DFT results

At the DFT (PBEsol) level, LaZnSi [I-4m2] (remark: doubtful) shows a ρ × λ parallel to the c axis of 18.08 10⁻¹⁶ Ω m². According to r2SCAN meta-GGA, KAu2P2 [I4/mmm] has a ρ × λ parallel to the c axis of 15.53 10⁻¹⁶ Ω m². At the r2SCAN meta-GGA level, tetragonal CdMg2PtSr [I4mm] (at the lattice parameters of SrMg2PtIn) shows a ρ × λ parallel to the c axis of 15.34 10⁻¹⁶ Ω m². At the r2SCAN meta-GGA level, tetragonal Ag2Pd3Zn [P4/mmm] shows a ρ × λ parallel to the c axis of 13.21 10⁻¹⁶ Ω m². At the DFT (PBEsol) level, tetragonal Mg3PdZn2 [P4/mmm] shows a ρ × λ parallel to the c axis of 12.22 10⁻¹⁶ Ω m². According to DFT (PBEsol), tetragonal Cd4SbSn [P4/mmm] has a ρ × λ parallel to the c axis of 11.11 10⁻¹⁶ Ω m². At the r2SCAN meta-GGA level, trigonal Al2LaSiSn [P3m1] (remark: doubtful: two programs disagree under PBEsol) shows a ρ × λ parallel to the c axis of 119.6 10⁻¹⁶ Ω m². At the r2SCAN meta-GGA level, hexagonal SnAs (tin arsenide) [P6_3/mmc] shows a ρ × λ parallel to the c axis of 12.58 10⁻¹⁶ Ω m². According to r2SCAN meta-GGA, tetragonal AgCaSr2 [P4mm] has a ρ × λ parallel to the c axis of 21.49 10⁻¹⁶ Ω m². According to r2SCAN meta-GGA, trigonal ordered Zr0.5Ti0.5 [P-3m1] ((2+2) SL) has a ρ × λ parallel to the c axis of 24.95 10⁻¹⁶ Ω m². According to DFT (PBEsol), tetragonal AuCa2NPt [P4/mmm] (at the lattice parameters of Ca2NiAuN) has a ρ × λ parallel to the c axis of 8.695 10⁻¹⁶ Ω m². At the DFT (PBEsol) level, hexagonal AgSiY [P6_3mc] (at the lattice parameters of YAgGe) shows a ρ × λ parallel to the c axis of 115.2 10⁻¹⁶ Ω m². At the r2SCAN meta-GGA level, rhombohedral Ga3Ti2Zn [R-3m] (at the lattice parameters of Zr2ZnGa3) shows a ρ × λ parallel to the c axis of 23.09 10⁻¹⁶ Ω m². According to GAM, tetragonal MoPt2 [I4/mmm] (at the lattice parameters of TaPt2) has a ρ × λ parallel to the c axis of 24.05 10⁻¹⁶ Ω m². At the r2SCAN meta-GGA level, tetragonal NNbV [P4/nmm] shows a ρ × λ parallel to the c axis of 23.63 10⁻¹⁶ Ω m². At the DFT (PBEsol) level, rhombohedral Ba2PtSi [R3m] shows a ρ × λ parallel to the c axis of 64.44 10⁻¹⁶ Ω m² and a Poisson's ratio from the Hill-averaged bulk and shear moduli of 0.331.